| formula | space group | case | method | remark | result |
|---|---|---|---|---|---|
| SnSe2 (tin diselenide) | R-3m | - | rVV10 | without LO-TO splitting | highest optical phonon frequency at Γ 222 cm^-1 |
| MgInAlTe4 | I-4 | - | PET-MAD-S 1.6 (machine-learned potential) | - | arithmetic mean of the Voigt and Reuss shear moduli 14.65 GPa; Hill Young's modulus EH 36.96 GPa; C11 37.55 GPa; C12 15.31 GPa; C13 22.34 GPa; C33 39.43 GPa |
| Si3C | P31m | - | r²SCAN | - | longitudinal sound velocity vl (polycrystalline) 10.15 km/s; isotropic aggregate VS 6.202 km/s; Debye temperature from elastic constants 831.6 K |
| CdZnSnSe4 | I-4 | +2% biaxial strain in the (001) plane, other dimensions held | HSEsol | - | calculated E_gap 1.63 eV |
| NaBa2CsCl6 | R3 | - | PET-MAD-S 1.6+D3(BJ) (machine-learned potential) | - | ΔEf -2.62 eV atom⁻¹ |
| BaP4 | P2_1/c | - | HSE | - | volume 27.7 Å^3/atom |
| In4GaPAs4 | R3m | +1.5% biaxial strain in the (0001) plane | PET-OMat-S (machine-learned potential) | - | energy difference ΔE with respect to the unstrained lattice 4.259 meV atom⁻¹; average in-plane stress (σxx + σyy)/2 (tensile > 0) 1.580 GPa |
| CaCdAsH | P6_3mc | - | GGA-PBEsol | - | lowest ω_opt(Γ) (< 0 if imaginary) 59.34 cm^-1 |